* bare Ru(0001) versus α-cristobalite SiO2(101) with 4.9 Cl per nm², initial uptake of tricarbonyl(trimethylenemethane)ruthenium with no inhibitor, P_prec = 10 Pa: transition-state theory on rev-vdW-DF2//r2SCAN+rVV10 (no better than guessing on published processes) (remark: this method missed its lab check on sticking probabilities; first steps on ideal surfaces, not a film's selectivity; this approach missed its lab check on selectivity; uptake on Ru(0001) may be too high) log10 of the uptake rate on Ru(0001) over that on chlorinated cristobalite (150 °C) 21.4, log10 of the uptake rate on Ru(0001) over that on chlorinated cristobalite (250 °C) 17.9, log10 of the uptake rate on Ru(0001) over that on chlorinated cristobalite (350 °C) 15.5